* W (Im-3m), ordered alloy with Ti on 1 of 16 W sites, neutral W15Ti cell of symmetry Pm-3m, in tension along [100], other stresses relaxed: r²SCAN volume change at 1% tensile strain 0.5 %, volume change at 2.5% tensile strain 1.2 %, volume change at 5% tensile strain 2.3 %, volume change at 7.5% tensile strain 3.3 %, volume change at 10% tensile strain 4.1 %, volume change at 12.5% tensile strain 4.9 %
* Al-Sc compound Al3Sc (#221), L1_2 structure, uniaxial strain normal to (100), lateral lattice fixed: r²SCAN volume change at 1.2% tensile strain 1.2 %, volume change at 3% tensile strain 3.0 %, volume change at 6% tensile strain 6.0 %, volume change at 9% tensile strain 9.0 %, volume change at 12% tensile strain 12.0 %
* Ge (#227), ordered alloy with O substituting for 1 of 16 Ge atoms, Ge15O, Imm2, net charge 0, shear plane (111), shear direction [11-2], other σij = 0: r²SCAN (remark: the cell distorts with no load, and only one orientation of that was followed) change in volume when sheared to 1.4% strain 0.0 %, change in volume when sheared to 3.5% strain 0.0 %, change in volume when sheared to 7% strain 0.0 %, change in volume when sheared to 10.5% strain 0.0 %, change in volume when sheared to 14% strain 0.0 %, change in volume when sheared to 17.5% strain -0.2 %
* TaAl3 (I4/mmm), D022 structure, in biaxial tension in (110), equal strains in the plane, free along its normal: r²SCAN (remark: past the first instability in r2SCAN) change in volume when biaxially strained by 14% 26.4 %, change in volume when biaxially strained by 16% 30.5 %, change in volume when biaxially strained by 18% 34.7 %, change in volume when biaxially strained by 20% 38.9 %, change in volume when biaxially strained by 22% 43.3 %, change in volume when biaxially strained by 24% 47.7 %